Computed values

Task: estimate the HSE06 result for Ni on B's site in cubic BAs (F-43m) (remark: less sure for a partly filled d or f shell; a charge may not be stable; this method missed its lab check).
Answer: charge-state transition level (-1/-2) referenced to the VBM 1.75 eV and charge-state transition level (-1/-2) under the CBM 0.08 eV

Task: estimate the r²SCAN+rVV10 with HSE06 band edges result for a Br atom occupying a S lattice site (Br_S) in tungstenite (WS2) (P6_3/mmc) (remark: this method missed its lab check).
Answer: charge-state transition level (+1/0) referenced to the VBM 1.15 eV and charge-state transition level (+1/0) under the CBM 0.43 eV

Q: What does HISS give for a vacant Ga site (Va_Ga) in β-Ga2O3 (C2/m) (on the Ga site with 4 O neighbours at a mean 1.84 Å, net spin 3 μB at charge +2 and 2 μB at charge +1) (remark: the same atoms are lower as another defect; the spin is unsure; this method missed its lab check)?
A: The charge-state transition level (+2/+1) referenced to the VBM is 0.85 eV and the charge-state transition level (+2/+1) under the CBM is 4.54 eV.

Q: What does DD-r²SCAN give for a Te atom occupying an O lattice site (Te_O) in monoclinic ZrO2 (P2_1/c) (on the O site with 3 Zr neighbours at a mean 2.09 Å, net spin 0 μB at charge +8 and 1 μB at charge +7) (remark: it has rearranged away from the named sites; one charge is never the lowest (negative U); an unsure charge correction)?
A: The charge-state transition level (+8/+7) referenced to the VBM is 2.17 eV and the charge-state transition level (+8/+7) under the CBM is 3.84 eV.

Q: What does DD-r²SCAN give for a N–H defect pair (N_i–H_i) in 4H-SiC (P6_3mc) (in its lowest form at each charge) (remark: not checked against measurements)?
A: The charge-state transition level (+1/0) referenced to the VBM is 0.72 eV, the shift per unit pressure of the (+1/0) defect level measured from the valence band edge, E_T − E_V is 5 meV/GPa and the pressure coefficient of the depth of the (+1/0) charge transition level below the conduction band edge is -2 meV/GPa.

Q: What does r2SCAN give for a Pb atom occupying a Si lattice site (Pb_Si) in beta-Si3N4 (net spin 1 μB at charge -1 and 0 μB at charge -2) (remark: one charge is never the lowest (negative U); it has rearranged away from the named sites; this method missed its lab check)?
A: The charge-state transition level (-1/-2) referenced to the VBM is 1.67 eV and the charge-state transition level (-1/-2) under the CBM is 3.32 eV.

Q: What does HSE06 give for Cd on B's site in free-standing monolayer h-BN (remark: the electrons may not be bound; such values missed their lab check)?
A: The charge-state transition level (-1/-2) referenced to the VBM is 6.62 eV and the defect level ε(-1/-2) with respect to the vacuum level is 0.06 eV.

Task: estimate the dielectric-dependent range-separated hybrid r²SCAN result for aluminum ad-atom on a free-standing InSe sheet one layer thick (remark: depends on the cell's size; the same atoms are lower as another defect; such values missed their lab check).
Answer: charge-state transition level (0/-1) referenced to the VBM 2.67 eV, charge-state transition level (0/-1) under the CBM 0.51 eV and defect level ε(0/-1) with respect to the vacuum level -4.27 eV

Q: What does r2SCAN give for a Li–C defect pair (Li_i–C_O) in monoclinic HfO2 (in its lowest form at each charge) (remark: not checked against measurements)?
A: The charge-state transition level (0/-1) referenced to the VBM is 2.13 eV, the shift per unit pressure of the (0/-1) defect level measured from the valence band edge, E_T − E_V is 18 meV/GPa and the pressure coefficient of the depth of the (0/-1) charge transition level below the conduction band edge is -12 meV/GPa.

Q: What does G0W0@r²SCAN + r²SCAN+rVV10 relaxation energies give for a H atom occupying a Se lattice site (H_Se) in α-GeSe (Pnma) (remark: not converged with the cell's size; not checked against measurements)?
A: The charge-state transition level (+1/-1) referenced to the VBM is 0.85 eV.

Q: What does HSE06 give for Au at an interstitial site (Au_i) in anatase (TiO2) (remark: a lower state may be missing; spin-orbit coupling matters here, and is left out; less sure for a partly filled d or f shell; the host's gap is unsure; this method missed its lab check)?
A: The charge-state transition level (+3/+1) referenced to the VBM is 2.60 eV and the charge-state transition level (+3/+1) under the CBM is 1.08 eV.

Task: estimate the DD-r²SCAN result for a Ga atom occupying a P lattice site (Ga_P) in zincblende InP (net spin 0 μB at charge +4 and 1 μB at charge +3, in a metastable form at charge +3) (remark: it has rearranged away from the named sites; one charge is never the lowest (negative U)).
Answer: charge-state transition level (+4/+3) referenced to the VBM 0.33 eV and charge-state transition level (+4/+3) under the CBM 1.15 eV

Q: What does r²SCAN+rVV10+SOC give for the Nb-on-Mo substitutional defect in suspended monolayer 2H-MoS2 subjected to 4% equibiaxial tension (remark: such values missed their lab check)?
A: The charge-state transition level (+1/0) referenced to the VBM is -0.26 eV, the charge-state transition level (+1/0) under the CBM is 1.14 eV, the defect level ε(+1/0) with respect to the vacuum level is -6.16 eV, the charge-state transition level (0/-1) referenced to the VBM is 0.45 eV, the charge-state transition level (0/-1) under the CBM is 0.43 eV and the defect level ε(0/-1) with respect to the vacuum level is -5.45 eV.

Q: What does HSE06 give for a N–Al defect pair (N_O–Al_Zr) in ordered Hf0.5Zr0.5O2 (Pc) (an ordered alloy, in its lowest form at each charge) (remark: not checked against measurements)?
A: The charge-state transition level (+1/-1) referenced to the VBM is 2.43 eV, the shift per unit pressure of the (+1/-1) defect level measured from the valence band edge, E_T − E_V is -7 meV/GPa and the pressure coefficient of the depth of the (+1/-1) charge transition level below the conduction band edge is 18 meV/GPa.

Q: What does dielectric-dependent range-separated hybrid r²SCAN give for Janus 2H WSSe monolayer (no substrate) with substitutional P_Se (remark: depends on the cell's size; a charge is only barely stable; such values missed their lab check)?
A: The charge-state transition level (+1/0) referenced to the VBM is 0.07 eV, the charge-state transition level (+1/0) under the CBM is 2.70 eV and the defect level ε(+1/0) with respect to the vacuum level is -6.05 eV.

Task: estimate the HSE06 result for an Al substitutional (Al_C) in cubic diamond (C) (in its lowest form at each charge).
Answer: charge-state transition level (+1/0) referenced to the VBM 0.05 eV, shift per unit pressure of the (+1/0) defect level measured from the valence band edge, E_T − E_V 0 meV/GPa and pressure coefficient of the depth of the (+1/0) charge transition level below the conduction band edge 5 meV/GPa